r2SCAN+rVV10 gives InSb-IV [Cmcm] a reflectivity for light of wavelength 450 nm of 73 %, a reflectivity for light of wavelength 550 nm of 72 %, a reflectivity for light of wavelength 633 nm of 70 % and a reflectivity for light of wavelength 650 nm of 69 %. r2SCAN gives Ti4AuZnN2 [P-6m2] a reflectivity for light of wavelength 450 nm of 54 %, a reflectivity for light of wavelength 550 nm of 51 %, a reflectivity for light of wavelength 633 nm of 53 % and a reflectivity for light of wavelength 650 nm of 54 %. r2SCAN predicts that HfZrAl2 [Amm2] has a reflectivity for light of wavelength 450 nm of 45 %, a reflectivity for light of wavelength 550 nm of 47 %, a reflectivity for light of wavelength 633 nm of 51 % and a reflectivity for light of wavelength 650 nm of 51 %. r2SCAN predicts that Cu2O2F [I4/mmm] has a reflectivity for light of wavelength 450 nm of 36 %, a reflectivity for light of wavelength 550 nm of 56 %, a reflectivity for light of wavelength 633 nm of 61 % and a reflectivity for light of wavelength 650 nm of 61 %.